{"compound": "Na5PS4F2", "space_group": "Amm2", "method": "r²SCAN", "number of 3p electrons per phosphorus atom in filled states": 1.7, "centroid of the occupied P 3p PDOS (E_VBM = 0) [eV]": -4.65, "number of 3p electrons per sulfur atom in filled states": 4.8, "centroid of the occupied S 3p PDOS (E_VBM = 0) [eV]": -1.88, "number of 2p electrons per fluorine atom in filled states": 5.8, "centroid of the occupied F 2p PDOS (E_VBM = 0) [eV]": -3.96}
{"compound": "Cu2InGaS4", "space_group": "I-4", "method": "r²SCAN", "number of 3d electrons per copper atom in filled states": 9.8, "centroid of the occupied Cu 3d PDOS (E_VBM = 0) [eV]": -1.72, "number of 5s electrons per indium atom in filled states": 1.0, "centroid of the occupied In 5s PDOS (E_VBM = 0) [eV]": -7.24, "number of 5p electrons per indium atom in filled states": 1.5, "number of 4s electrons per gallium atom in filled states": 1.0}
{"compound": "Ca8Pt2Si", "space_group": "Cm", "method": "r²SCAN", "partial DOS of Ca 3d states at EF per eV and Ca atom": 0.37, "partial DOS of Pt 5d states at EF per eV and Pt atom": 0.058, "partial DOS of Si 3p states at EF per eV and Si atom": 0.41}
{"compound": "Sr2Ag3Ga4Al", "space_group": "P-4m2", "method": "r²SCAN", "shear modulus μ [GPa]": 27.0, "Young's modulus [GPa]": 70.8, "transverse contraction ratio": 0.31, "D_calc [g cm⁻³]": 6.20, "bulk modulus under hydrostatic loading [GPa]": 62.4, "universal anisotropy factor AU": 0.34}
{"compound": "Hf2Ti4In2C", "space_group": "Immm", "method": "r²SCAN", "zz component of the C electric-field-gradient tensor in its principal axis system [×10²¹ V/m²]": -0.54, "EFG asymmetry parameter η at the C site": 0.98}
{"compound": "La3NbO7", "space_group": "Pnma", "method": "HSE06", "computed smallest direct gap [eV]": 4.48, "computed band gap with SOC [eV]": 4.47, "lab value": "La3NbO7 (phase not stated): band gap 3.9 eV (powder)"}
{"compound": "RbCd3(CO3)4", "space_group": "R32", "method": "HSE06", "computed band gap [eV]": 0.00}
{"compound": "Ba2In4GaAl3", "space_group": "P-4m2", "method": "r²SCAN", "unscreened Drude plasma energy [eV]": 3.59, "smallest principal Drude plasma energy ħω_p [eV]": 1.96, "lowest plasmon energy [eV]": 11.12, "solar absorptance of an opaque sample [%]": 39, "VLT (10 nm film) [%]": 15, "hyperbolic bandwidth [eV]": 0.00}
{"compound": "La2Ir2Ag", "space_group": "Immm", "method": "r²SCAN", "Drude plasma frequency [eV]": 3.69, "square root of the mean-square Fermi velocity [×10⁵ m/s]": 4.38, "product of resistivity and mean free path [×10⁻¹⁶ Ω m²]": 18.0, "lowest Drude plasma frequency [eV]": 3.39, "ħω_p (max) [eV]": 4.09, "ρλ along the most favorable axis [×10⁻¹⁶ Ω m²]": 14.4}
{"compound": "Gd2Bi2O7", "space_group": "Fd-3m", "method": "r²SCAN", "density of states at the Fermi level [per eV per atom]": 0.49}
{"compound": "EuO", "space_group": "Fm-3m", "method": "r²SCAN", "number of 5d electrons per europium atom in filled states": 1.1, "DOS-weighted average of E − EF over occupied Eu 5d states [eV]": -4.35, "number of 4f electrons per europium atom in filled states": 6.8, "DOS-weighted average of E − EF over occupied Eu 4f states [eV]": -0.40, "number of 2p electrons per oxygen atom in filled states": 4.8, "DOS-weighted average of E − EF over occupied O 2p states [eV]": -4.88}
{"compound": "Tl2SnI4", "space_group": "Cmmm", "method": "r2SCAN+rVV10", "E_hull [meV atom⁻¹]": 50, "crystal binding energy relative to isolated atoms [eV atom⁻¹]": 2.60, "D_calc [g cm⁻³]": 5.34, "formation energy per atom including spin-orbit coupling [eV atom⁻¹]": -0.541}